DFT results

Within DFT-HSE06, InB5P4As2 (space group P3m1) is found to have a wavenumber of the lowest-lying optical phonon at the Brillouin zone centre (negative if imaginary) of 32.28 cm^-1.

W2Mo2S7Se (space group P3m1) (+0.75% biaxial strain in the (0001) plane) was studied in PET-OMAD-S+D3(BJ) (machine-learned potential), where its wavenumber of the lowest-lying optical phonon at the Brillouin zone centre (negative if imaginary) equals 22.83 cm^-1.

Within SevenNet-0 (machine-learned potential), Ti3Ir2ZnGa2Al (space group Amm2, orthorhombic) is found to have a wavenumber of the lowest-lying optical phonon at the Brillouin zone centre (negative if imaginary) of 53.00 cm^-1.

HfPtGa (space group P63/mmc) was studied in DFT-r2SCAN, where its wavenumber of the lowest-lying optical phonon at the Brillouin zone centre (negative if imaginary) equals 36.96 cm^-1.